Q: What does r2SCAN give for K on the Ca site in titanite-type CaGe2O5 (space group No. 15) (1 in 4)?
A: The ΔE_sub is 5.54 eV.

Task: estimate the AM05 result for Y6AsSb5 (space group No. 12).
Answer: electronic DOS in a window of about ±0.4 eV centered on the Fermi energy 0.166 states/eV per atom

Q: What does PBEsol give for Sc4Cu3AgO8 (space group Imm2) (remark: doubtful)?
A: The m_e* is 1.02 m0.

Q: What does r2SCAN-L give for a neutral Pt vacancy (next to 8 Al and 2 Ir) in IrPt2CuAl8 (space group C222) (36-atom cell, from the pure elements) (remark: doubtful: it includes the strain energy of another functional's geometry)?
A: The formation energy E_f is 1.73 eV.

Q: What does r2SCAN give for Co on the Ta site in Ba2BiTaO6 (barium bismuth tantalum oxide) (space group No. 148) (1 in 4)?
A: The lattice parameter a is 6.019 angstrom, the c-axis lattice parameter is 14.65 angstrom, the avg. dopant–NN distance (6 neighbors) is 1.990 angstrom and the relative change in volume per atom is -2.905 %.

Q: What does SCAN+rVV10 give for a neutral Ga vacancy in BaGa2B2O7 (space group No. 63) (24-atom cell, from the pure elements) (remark: doubtful: it includes the strain energy of another functional's geometry)?
A: The formation energy E_f is 10.02 eV.

Q: What does PBEsol give for the (010) surface plane of Ru-Ga-Al compound Ru3GaAl2 (space group No. 65) (19.0 Å film)?
A: The electronic DOS in a window of about ±0.2 eV centered on the Fermi energy is 0.931 states/eV per atom.

Task: estimate the PBEsol result for Cs on the Rb site in RbKPb2As2 (rubidium potassium lead arsenide) (space group No. 156) (1 in 4).
Answer: calculated width of the largest electronic gap close to E_F 0.470 eV and calculated energy of the lowest unoccupied state relative to the highest occupied state 0.470 eV